| formula | space group | system | method | result |
|---|---|---|---|---|
| NaBaSb | P-62m | - | HSE | computed energy band gap 1.35 eV |
| β-tricalcium dinitride | - | ion: Ca, by: vacancy | the learned potential PET-MAD (on structures that it relaxed and DFT didn't) | Ca vacancy migration barrier from a machine-learned potential 0.67 eV; 3D percolation barrier for calcium vacancy hopping, computed with a machine-learning force field (MLFF) 0.67 eV |
| Cs3Y2Cu3Br12 | P1 | - | r2SCAN+rVV10 | total magnetic moment per atom 0.00 μ_B/atom |
| Ag on 3-plane BeTe on GaP(110) | - | - | PBEsol line-up and work functions (HSE06 valence edge cancels) | pinning factor S 0.33 |